Na3H2F in No. 164 | hybrid DFT (HSE06) | theoretical band-gap energy: 4.79 eV
In3AgLa2 in No. 8 | DFT (PBEsol) | electronic density of states near the Fermi level (within about 0.2 eV): 0.732 states/eV per atom | Voigt–Reuss–Hill shear modulus: 34.36 GPa | Young's modulus (Voigt–Reuss–Hill average): 87.19 GPa | polarization-averaged intraband plasma energy: 2.549 eV | directionally averaged resistivity–mean free path product: 26.20 10⁻¹⁶ Ω m² | Poisson's ratio (Voigt–Reuss–Hill average): 0.269
PbMg2SiP4 in No. 82 | MACE-MPA-0 (machine-learned potential) | volume: 24.2 Å3/atom
PtPdSr6Ba4 in No. 12 | DFT (LDA) | electronic density of states near the Fermi level (within about 0.4 eV): 1.040 states/eV per atom